First-principles data

1. surface-hydroxylated m-ZrO2(-111) (4.5 OH_br/nm²), N atom (in C9H17N2O3Zr; bonded to 2 C and Zr, and to Zr of the surface; one of 2 alike) of the adsorbed product of the step O-Zr(C5H5)(NMe2)2* + O3 → O-Zr(NMe2)2(C5H5O3)* (earlier: ZrCp(NMe2)3 binds at O-H and loses NMe2 as HNMe2), 0.75 nm⁻² coverage: PBEsol ΔSCF on r²SCAN+rVV10 geometries (remark: not checked against measurements; the product may have lower forms) ΔE_B(N 1s) vs. gas-phase CpZr[N(CH3)2]3 (N bonded to 2 C and Zr) -0.38 eV